formula  symmetry  theory  remark  enthalpy of mixing ΔH_mix from the P-1 end members Na4SiO4 and Na4TiO4 [meV per atom]
Na8TiSiO8  P1  LAK  doubtful: it includes the strain energy of another functional's geometry  5.135